First-principles data

According to DFT (PBE), GeSiC2 in P3m1 (remark: without LO-TO splitting) has a highest zone-center phonon of 780 cm⁻¹.
At the r2SCAN meta-GGA level, Al₅InN₆ in P31m shows a lowest optical phonon at the zone centre (negative if imaginary) of 177.4 cm⁻¹, a mean electronic relative permittivity of 4.616, a long-wavelength refractive index (mean over directions) of 2.148 and a birefringence (extraordinary less ordinary index) of 0.047.
According to SevenNet-l3i5+D3(BJ) (machine-learned potential), TiPtS₄ in P2/m has a lowest optical phonon at the zone centre (negative if imaginary) of -75.71 cm⁻¹.
At the revPBE level, BiAlPAs in Pmm2 shows a volume of 28.6 Å³ per atom.